At the DFT (LDA) level, Cd₄BeSe₅ [I4̄] shows a bulk modulus of 62 GPa.